CdPdCa2 in Amm2, (010) surface plane, 4.2 Å thick layer
functional: revPBE
remark: doubtful: it includes the strain energy of another functional's geometry
surface energy: 0.5 J/m²

SnO2 in P3_121, (0001) surface plane, 10.4 Å thick layer
functional: PBE+D3(BJ)
surface energy: 1.0 J/m²

SnP in P-3m1, (11-20) surface plane, 8.3 Å thick layer
functional: DFT-PBE
surface energy: 0.4 J/m²

hcp Ni in P6_3/mmc, (10-10) surface plane, 10.6 Å thick layer
functional: DFT-PBEsol
surface energy: 2.3 J/m²
measured: Ni (Fm-3m): mean surface energy 1.86 J/m²

HgS in P6_3mc, (10-10) surface plane, 7.4 Å thick layer
functional: DFT-PBE
surface energy: 0.2 J/m²

WTa in Cmmm, (010) surface plane, 18.5 Å thick layer
functional: DFT-PBE
surface energy: 2.7 J/m²

Sn2Pb3S5 in C2/m, (010) surface plane, 8.8 Å thick layer
functional: PET-OMat-S (machine-learned potential)
surface energy: 0.2 J/m²

CV2 in P-3m1, (11-20) surface plane, 7.2 Å thick layer
functional: PET-OMat-S (machine-learned potential)
surface energy: 3.4 J/m²